{"formula": "NbO2", "sg": "P21/c", "case": "(30-2) surface", "xc": "r²SCAN+rVV10", "work function Φ [eV]": 4.0}
{"formula": "W3Tc", "sg": "Fm-3m", "case": "(211) surface", "xc": "r²SCAN", "work function Φ [eV]": 4.3}
{"formula": "orthorhombic Ta₂NbB₂", "sg": "Cmmm, No. 65", "case": "(151) slab", "xc": "r²SCAN", "work function Φ [eV]": 3.7}
{"formula": "LuTaB4", "sg": "P6/mmm", "case": "(11-24) surface", "xc": "r²SCAN", "work function Φ [eV]": 3.7}
{"formula": "tetragonal WBe₂", "sg": "I4/mmm, No. 139", "case": "(101) slab", "xc": "r²SCAN", "work function Φ [eV]": 4.7}
{"formula": "OsPtAl2", "sg": "P4/mmm", "case": "(111) surface", "xc": "r²SCAN", "work function Φ [eV]": 5.0}
{"formula": "cubic LiAuZn₂", "sg": "Fm3̄m, No. 225", "case": "(211) slab", "xc": "r²SCAN", "work function Φ [eV]": 4.0}
{"formula": "hexagonal LiHf₃B₈", "sg": "P6/mmm, No. 191", "case": "(0001) slab", "xc": "r²SCAN", "work function Φ [eV]": 2.8}
{"formula": "NiAs-type PtPb", "case": "(101̄0) slab", "xc": "r²SCAN", "work function Φ [eV]": 4.1}
{"formula": "hexagonal Os₃IrB₄", "sg": "P6̄m2, No. 187", "case": "(112̄0) slab", "xc": "r²SCAN", "work function Φ [eV]": 5.0}
{"formula": "MgCd3", "sg": "Pm-3m", "case": "(111) surface", "xc": "r²SCAN", "work function Φ [eV]": 4.0}
{"formula": "hexagonal ordered Ta₀.₅Nb₀.₅B₂", "sg": "P6/mmm, No. 191", "case": "(112̄4) slab", "xc": "r²SCAN", "work function Φ [eV]": 4.3}